Simulation summary

Compound, System, Theory, Remark, Passivation reaction energy (negative if exothermic) exchanging atoms with O2 molecules and H2 molecules (Fermi level at mid-gap of GaN) [eV], "Passivation reaction energy (negative if exothermic) from H2O, releasing 1/2 H2 (Fermi level at mid-gap of GaN) [eV]"
an N dangling bond (backed by three Ga) with added OH near the interface of Al2O3 on GaN(0001), "1.3 Å into the GaN from interface 2, the N face, (000-1), of GaN against Al2O3", HSE, "one site in one model; the site was built around H, so may be tight; a lower structure may be missing; its depth differs with its charge; not checked against measurements", -1.46, 1.16